First-principles data

Task: estimate the r2SCAN+rVV10 result for a freestanding sheet of ε-molybdic oxide (3-layer slab).
Answer: ionization potential 8.86 eV
Measurements on MoO3 (Pnma) find an ionisation energy of 9.5 eV.

Task: estimate the PBE+D3(BJ) result for monoclinic NbS₄W (space group Cm).
Answer: density of states within about 0.2 eV of the Fermi level 0.445 states/eV per atom

Q: What does DFT (PBEsol) give for the (111) surface of antifluorite Mg2Ge (space group Fm-3m) (14.7 Å film)?
A: The ionization potential is 3.29 eV.

Q: What does DFT (PBEsol) give for the neutral Vac_As defect (next to 4 Al) in orthorhombic ordered Ga₀.₂Al₀.₈As (space group Imm2) (supercell size: 30 atoms) (remark: doubtful: the moment doesn't fit the electron count, so bands are partly filled on this k-mesh)?
A: The net spin moment of the cell is 0.889 μB and the largest spin moment on one atom is 0.057 μB.

Task: estimate the hybrid DFT (HSE06) result for hexagonal GaN₆Sc₅ (space group P6̄m2).
Answer: theoretical widest gap near the Fermi level 2.102 eV and theoretical gap between filled and empty levels 2.102 eV

Q: What does DFT (LDA) give for ZrTiSi2 (space group Pmn21)?
A: The density of states within about 0.2 eV of the Fermi level is 0.295 states/eV per atom.

Q: What does vdW-DF-cx give for a freestanding sheet of rhombohedral Bi₂Te₃ (dibismuth tritelluride) (space group R3̄m) (1-layer-thick film)?
A: The electron affinity is 4.43 eV.
When Bi2Te3 (R-3m) is measured, the electron affinity is 5.2 eV.

Q: What does PBE+D3(BJ) give for As substituting for Se (next to 3 Hf) in HfZrSe2Te2 (space group P3m1) (1 in 8)?
A: The density of states within about 0.4 eV of the Fermi level is 0.258 states/eV per atom.